Calculated properties

- HfIrAl2 (Cmcm), (010) surface, 14.3 Å film: DFT-r2SCAN average nearest-neighbor distance 2.552 Å, geometric slab thickness excluding atomic radii 12.23 Å, smallest interatomic separation 2.472 Å
- (100) Cu2GaAsSe4 surface (I-42m), 8.5 Å film: DFT-r2SCAN average nearest-neighbor distance 2.381 Å, geometric slab thickness excluding atomic radii 8.305 Å, smallest interatomic separation 2.307 Å
- (11-20) ZrTiAs2 surface (P-3m1), 7.4 Å film: DFT-PBEsol average nearest-neighbor distance 2.524 Å, geometric slab thickness excluding atomic radii 6.268 Å, smallest interatomic separation 2.421 Å
- (110) Co5Ga4Al surface (P4/mmm), 8.0 Å film: DFT-r2SCAN average nearest-neighbor distance 2.415 Å, geometric slab thickness excluding atomic radii 6.400 Å, smallest interatomic separation 2.365 Å
- (11-20) RuNi2Cu surface (P-6m2), 6.4 Å film: DFT-PBEsol average nearest-neighbor distance 2.427 Å, geometric slab thickness excluding atomic radii 4.978 Å, smallest interatomic separation 2.389 Å
- PbO2 (lead dioxide) (Pnnm), (100) face, 12.5 Å film: DFT-PBEsol average nearest-neighbor distance 2.153 Å, geometric slab thickness excluding atomic radii 12.12 Å, smallest interatomic separation 2.126 Å
- (010) Sc3P2 surface (Pnma), 5.6 Å film: DFT-r2SCAN average nearest-neighbor distance 2.607 Å, geometric slab thickness excluding atomic radii 3.953 Å, smallest interatomic separation 2.579 Å
- IrPtGe2 (P21/m), (001) surface, 18.6 Å film: DFT-r2SCAN average nearest-neighbor distance 2.474 Å, geometric slab thickness excluding atomic radii 17.45 Å, smallest interatomic separation 2.433 Å
- (10-10) MnFeSi surface (P-62m), 16.4 Å film: DFT-PBEsol average nearest-neighbor distance 2.333 Å, geometric slab thickness excluding atomic radii 15.03 Å, smallest interatomic separation 2.245 Å
- (100) CaTl2Br4 surface (C2/m), 18.3 Å film: DFT-HSE06 average nearest-neighbor distance 2.992 Å, geometric slab thickness excluding atomic radii 16.76 Å, smallest interatomic separation 2.868 Å
- Y3Rh2Sn, (101) film, about 10 Å thick (on the ordered crystal's own axes), with Co for the outermost Rh: DFT-PBEsol average nearest-neighbor distance 2.787 Å, geometric thickness (center to center of the outermost atoms) 8.007 Å, substituent–host nearest-neighbor distance in the film 2.582 Å
- (110) GaAlSb2 surface (I-42d), 8.7 Å film: DFT-HSE06 average nearest-neighbor distance 2.650 Å, geometric slab thickness excluding atomic radii 7.124 Å, smallest interatomic separation 2.637 Å
- (110) BaAu2InSn surface (P4/nmm), 7.3 Å film: DFT-r2SCAN average nearest-neighbor distance 2.899 Å, geometric slab thickness excluding atomic radii 5.311 Å, smallest interatomic separation 2.700 Å
- (10-10) MgAgCl3 surface (P-31m), 22.7 Å film: DFT-r2SCAN average nearest-neighbor distance 2.453 Å, geometric slab thickness excluding atomic radii 21.94 Å, smallest interatomic separation 2.316 Å
- LaAu (Pnma), (001) surface, 11.8 Å film: DFT-r2SCAN average nearest-neighbor distance 3.044 Å, geometric slab thickness excluding atomic radii 10.57 Å, smallest interatomic separation 2.967 Å
- Mg2Y3In (P4/mmm), (110) surface, 8.0 Å film: DFT-r2SCAN average nearest-neighbor distance 3.217 Å, geometric slab thickness excluding atomic radii 5.485 Å, smallest interatomic separation 3.163 Å
- Y2O3 (yttrium oxide), (001)-oriented film, about 13 Å thick, with Gd for the outermost Y: DFT-PBEsol average nearest-neighbor distance 2.211 Å, geometric thickness (center to center of the outermost atoms) 11.34 Å, substituent–host nearest-neighbor distance in the film 2.108 Å
- (100) BaPd2Sn2 surface (P4/nmm), 9.5 Å film: DFT-r2SCAN average nearest-neighbor distance 2.790 Å, geometric slab thickness excluding atomic radii 7.606 Å, smallest interatomic separation 2.633 Å
- InGa2AlSe6 (C2/c), (001) surface, 9.8 Å film: DFT-r2SCAN average nearest-neighbor distance 2.412 Å, geometric slab thickness excluding atomic radii 9.475 Å, smallest interatomic separation 2.331 Å
- (010) CoPt3Ni2 surface (Cmmm), 5.7 Å film: DFT-PBEsol average nearest-neighbor distance 2.572 Å, geometric slab thickness excluding atomic radii 3.733 Å, smallest interatomic separation 2.554 Å
- (100) YHfNi surface (P4/nmm), 13.3 Å film: DFT-r2SCAN average nearest-neighbor distance 2.536 Å, geometric slab thickness excluding atomic radii 11.29 Å, smallest interatomic separation 2.376 Å
- (010) Bi3TeSe3 surface (P2_1/m), 10.1 Å film: DFT-r2SCAN average nearest-neighbor distance 2.760 Å, geometric slab thickness excluding atomic radii 8.775 Å, smallest interatomic separation 2.641 Å
- La2Y4Sn3O2 (I4/mmm), (101) surface, 4.6 Å film: DFT-r2SCAN average nearest-neighbor distance 2.549 Å, geometric slab thickness excluding atomic radii 3.617 Å, smallest interatomic separation 2.201 Å
- (101) La3Ti2N6 surface (I4/mmm), 11.6 Å film: DFT-r2SCAN average nearest-neighbor distance 2.099 Å, geometric slab thickness excluding atomic radii 11.08 Å, smallest interatomic separation 1.880 Å